| Crystal | System | Theory | Remark | ¹¹⁵In NQCC (C_Q) [MHz] |
|---|---|---|---|---|
| amorphous InGaZnO4 of low density (4.75 g/cm³) | In atom (bonded to 5 O at 2.02 to 2.38 Å), defect-free, quenched sample 3 | r2SCAN with semicore states | such values missed their lab check, which had only other elements; a learned potential made the glass | -385 |